Simulation summary

RPBE on rescaled r2SCAN geometries run on Cu in Fm-3m, Si-Si pair (Si on Cu's site), 108-site supercell, 3.66 Å apart, on lattice sites 3.57 Å apart, sharing 4 host neighbours (remark: the same calculation in r2SCAN missed its lab check on indium's pairs in Cu and Ag; may not be converged with the k-mesh) finished: binding energy (positive if they attract) = 0.006 eV
RPBE on rescaled r2SCAN geometries run on aluminum in Fm-3m, interstitial N paired with W substituting for Al, supercell, N_sites = 108 (remark: not checked against measurements; takes r2SCAN's k-mesh correction, which is too large for this functional; the interaction reaches far, so further shells and periodic images may matter; may not be converged with the k-mesh) finished: binding energy (of the most stable configuration found, positive if they attract) = 0.152 eV